Crystal  Space group  System  Functional  Remark  Mean electron effective mass [electron masses]  measured
BaBi2O4  R-3m, No. 166  -  rev-vdW-DF2  -  2.70  -
C5H8S3  C2/c, No. 15  -  TASK  -  2.69  -
MgZn3S4  P-43m, No. 215  -  r2SCAN+SOC  -  0.21  -
Ga4Al4TeSe7  P3m1, No. 156  -  LDA  -  0.56  -
monoclinic diarsenic tritelluride  -  +3% uniaxial strain along [001], other dimensions held  r2SCAN+D3(BJ)  -  0.12  unstrained As2Te3 (C2/m): electron mass = 0.36 m_e (300 K)
Sn3HfO8  C222, No. 21  on the lattice of Sn3GeO8  HSE06  -  0.36  -
MgZnMo2O8  P2, No. 3  -  mBJ  doubtful: the differences between the cells may be largely numerical noise or rounding  1.93  -
GeH3BrClF  Pnma, No. 62  -  r2SCAN+rVV10  doubtful: the result may have an error that comes from the set-up or the analysis  2.52  -
Ga7P3As3Sb  Imm2, No. 44  -  PBEsol  -  0.05  -
BaCa2GaO4F  I4/mcm  -  r²SCAN  -  0.45  -
C6H16B2Cl4N2  P-1  +1.5% biaxial strain in the (001) plane  r2SCAN+D3(BJ)  -  1.09  -
Rb3K2AuSb2  R-3m, No. 166  -  PBEsol  -  0.19  -